Simulation summary

With DFT (r2SCAN), we obtain for Lu on the Hf site in HfTaSe2Te2 (P2/m) (1/4 substitution) a density of electronic states g(E) within roughly 0.4 eV on either side of the Fermi level of 0.376 states/eV per atom.
With DFT (LDA), we obtain for a (10-11)-oriented ZrTa2Ir2Ga2 surface (R-3m) (11.1 Å slab) a work function φ of 4.50 eV.
With DFT-PBEsol, we obtain for a (001)-oriented TaNb4 surface (I4/m) (4.9 Å slab) a γ_surf of 2.53 J m-2.
Calculations on a neutral H interstitial in Mg5Zn3 (P63/mcm) (32-atom cell, from the pure elements) with DFT (r2SCAN) yield a defect formation enthalpy ΔHf of 0.25 eV.
Calculations on a neutral vacancy on the Ga sublattice (12-fold site) in ZrFeGa5 (P4/mmm) (28-atom supercell, referenced to the pure elements) with r²SCAN+rVV10 yield a defect formation enthalpy ΔHf of 0.97 eV.
With DFT (r2SCAN), we obtain for a (11-20) thin film of Ga4AlN2P3 (thickness: approx. 7 Å, indexing: ordered cell, substitution: Sb for outermost P) an electron affinity of 3.83 eV.
With DFT-PBEsol, we obtain for Ba3Nb2SnO9 (P-3m1) a density of electronic states g(E) within roughly 0.4 eV on either side of the Fermi level of 0.282 states/eV per atom and an E_mix (ref. BaSnO3 and BaNbO3, both Pm-3m) of 42.67 meV/atom.
With hybrid DFT (HSE06), we obtain for a (100)-oriented CdZn4S4Se surface (I-4m2) (3.9 Å slab) an E_vac − E_VBM of 6.54 eV.
Calculations on LiTaCoGa (F-43m) with MACE-MPA-0 (machine-learned potential) yield a mean atomic volume of 12.9 Å3/atom.
Calculations on W on the Au site in β-Ti3Au (Pm-3n) (25% W-doped) with MS2 yield a density of electronic states g(E) within roughly 0.4 eV on either side of the Fermi level of 1.236 states/eV per atom.
Calculations on a (100)-oriented Mn3Fe4 surface (C2/m) (8.0 Å slab) with hybrid DFT (HSE06) yield a density of electronic states g(E) within roughly 0.2 eV on either side of the Fermi level of 0.340 states/eV per atom, a spin polarisation of the electronic states near the Fermi level of -41.87 % and a maximum atom-resolved spin moment of 3.926 Bohr magnetons.
With GFN1-xTB (tight binding), we obtain for a neutral vacancy on the Pt sublattice (next to 3 Se and 3 Te) in Pt3TeS2Se3 (P3m1) (supercell size: 36 atoms) a density of electronic states g(E) within roughly 0.4 eV on either side of the Fermi level of 0.301 states/eV per atom.
With hybrid DFT (HSE06), we obtain for CaBi2SnO6 (R3) a computed widest gap in the density of states around EF of 4.340 eV and a computed electronic gap between occupied and empty levels of 4.340 eV.
Calculations on Hg2ZnSTe2 (P3m1) with DFT-PBEsol (remark: without LO-TO splitting) yield a top zone-centre optical mode of 294 1/cm.
With PET-OMAD-S (machine-learned potential), we obtain for neutral H at an interstitial site in SrAu2In (P6_3/mmc) (32-atom supercell, referenced to the pure elements) a defect formation enthalpy ΔHf of -0.03 eV.
With PET-MAD-S 1.6 (machine-learned potential), we obtain for Sc4Sb3S (Cmmm) a G_Hill of 46.64 GPa, a Young's modulus E in the Hill approximation of 114.3 GPa, a Poisson's ratio (Voigt–Reuss–Hill average) of 0.226, an aggregate compressional wave velocity VP of 5.093 km/s, a speed of sound (shear waves, polycrystal) of 3.032 km/s and an elastic-constant Debye temperature TD of 348.3 K.
With DFT-PBEsol, we obtain for CaMn7O12 (Im-3) (remark: not the ground state) a density of electronic states g(E) within roughly 0.4 eV on either side of the Fermi level of 0.354 states/eV per atom, a spin polarisation of the electronic states near the Fermi level of -0.87 % and a maximum atom-resolved spin moment of 3.418 Bohr magnetons.
With hybrid DFT (HSE06), we obtain for YAgSn2S4 (P2/m) a computed VBM–CBM gap of 1.16 eV.
With DFT (r2SCAN), we obtain for a (001)-oriented Rh8Co surface (I4/mmm) (3.7 Å slab) (remark: not the ground state; doubtful: it includes the strain energy of another functional's geometry) a γ_surf of 2.44 J m-2.
With DFT-PBEsol, we obtain for a (001)-oriented Ti2Sn surface (I4/mmm) (9.0 Å slab) a γ_surf of 2.85 J m-2.
With hybrid DFT (HSE06), we obtain for a (11-20)-oriented RbEuS2 surface (R-3m) (6.2 Å slab) (remark: doubtful: it includes the strain energy of another functional's geometry) a γ_surf of 0.64 J m-2.
Calculations on a (110)-oriented Ru4RhAl5 surface (P4/m) (9.4 Å slab) with DFT-PBEsol yield a γ_surf of 2.92 J m-2.
With DFT-PBEsol, we obtain for a neutral vacancy on the Cu sublattice in ZrIr2Cu (P4/mmm) (32-atom supercell, referenced to the pure elements) a defect formation enthalpy ΔHf of 2.09 eV.
Calculations on Al3PAsSb (C222) with DFT (LDA) yield a computed widest gap in the density of states around EF of 0.894 eV and a computed electronic gap between occupied and empty levels of 0.894 eV.